Compound	Space group	Case	Functional	Remark	Result
CuNbO3	C2/m	Nb on Cu's site, site 4g at 0 0.15 0, in the growth that favours it most	r²SCAN with HSE06 band edges	further charges may be stable	formation energy (charge +3, Fermi level at VBM) 0.78 eV; formation energy (charge +2, Fermi level at VBM) 2.29 eV
tetragonal Dy2Au2In	P4/mbm	Mössbauer hyperfine parameters of 197Au	r²SCAN	-	quadrupole splitting (QS) at the Au site 2.27 mm/s; principal EFG component V_zz at the Au site 20.2 ×10²¹ V/m²; gold electric field gradient (EFG) asymmetry parameter 0.62
Mg10AuBi4	I4/m	-	r²SCAN+rVV10	-	principal EFG component V_zz at the Au site 0.64 ×10²¹ V/m²; gold electric field gradient (EFG) asymmetry parameter 0.00; Au quadrupolar coupling magnitude 8.50 MHz; highest Au NQR frequency 4.25 MHz
orthorhombic Rb3AuBr6	Immm	Mössbauer hyperfine parameters of 197Au	r²SCAN+rVV10	-	quadrupole splitting (QS) at the Au site 1.32 mm/s; principal EFG component V_zz at the Au site 12.5 ×10²¹ V/m²; gold electric field gradient (EFG) asymmetry parameter 0.02
orthorhombic ScMn2GeC	Cmcm	-	r²SCAN with spin–orbit coupling	-	Mn orbital moment for magnetization along the a axis 0.010 Bohr magnetons; m_L(Mn) with spins along the c direction 0.007 Bohr magnetons
triclinic ordered Na0.5Li0.5BNH5	P-1	P on the N site, site 2i at 0.11 0.76 0.14, in equilibrium with the phases into which the crystal would decompose	r²SCAN with HSE06 band edges	-	formation energy (charge 0, Fermi level at VBM) 0.48 eV
SrCaSn	Pnma	interstitial Sr, in the growth that favours it most	r²SCAN with HSE06 band edges	further charges may be stable	formation energy (charge +2, Fermi level at VBM) 1.33 eV; formation energy (charge +1, Fermi level at VBM) 1.98 eV
rhombohedral RhIr2Pd	R-3m	-	r²SCAN	-	principal EFG component V_zz at the Ir site 4.64 ×10²¹ V/m²; iridium electric field gradient (EFG) asymmetry parameter 0.00; Ir quadrupolar coupling magnitude 91.6 MHz; highest Ir NQR frequency 45.8 MHz
trigonal LuCuS2	P3m1	positive charge carriers (holes)	HSE06 with spin–orbit coupling	-	maximum power factor per unit relaxation time (PF/τ) at 300 K 13 ×10¹⁰ W/(m K² s); maximum power factor per unit relaxation time (PF/τ) at 600 K 37 ×10¹⁰ W/(m K² s); maximum power factor per unit relaxation time (PF/τ) at 900 K 66 ×10¹⁰ W/(m K² s)
glassy Sb–Se–S (37 at.% Sb, 28 at.% Se and 35 at.% S)	-	-	r²SCAN	-	zero-frequency dielectric constant 18.900
trigonal Ir2Cu	P-3m1	-	r²SCAN	-	principal EFG component V_zz at the Ir site 2.58 ×10²¹ V/m²; iridium electric field gradient (EFG) asymmetry parameter 0.00; Ir quadrupolar coupling magnitude 51.0 MHz; highest Ir NQR frequency 25.5 MHz
hexagonal LaTeF	P6_3/mmc	-	HSE06 with spin–orbit coupling	-	S (undoped, τ ∝ 1/DOS, 600 K) -811 uV/K
Ca2AuSn	P4/mmm	197Au Mössbauer spectrum	r²SCAN	-	quadrupole splitting (QS) at the Au site -0.27 mm/s; principal EFG component V_zz at the Au site -2.52 ×10²¹ V/m²; gold electric field gradient (EFG) asymmetry parameter 0.00
HfS2	P63/mmc	-	r²SCAN with spin–orbit coupling	The undoped crystal's own electrons and holes change the coefficient by 10 μV/K or more up to 10¹⁸ per cm³ at 900 K, and the second set's often at heavier doping and lower temperature too. Those values hang on the gap, and on giving electrons and holes the same relaxation time. r2SCAN usually makes a gap too narrow. HSE06 gives these bands a gap of 1.82 eV	Seebeck coefficient S_a of the undoped material at 600 K -454 uV/K; thermoelectric power of the undoped crystal parallel to the c axis at 600 K 480 uV/K
Fe2Pt9In	P4/mmm	-	r²SCAN	-	principal EFG component V_zz at the Fe site -0.07 ×10²¹ V/m²
MnS homobilayer	-	-	r²SCAN+rVV10	-	layer-breathing force constant per unit area (K_z) 44.1 GPa/nm; tangential stiffness 38.6 GPa/nm; interlayer gap between outermost atomic planes 2.276 angstrom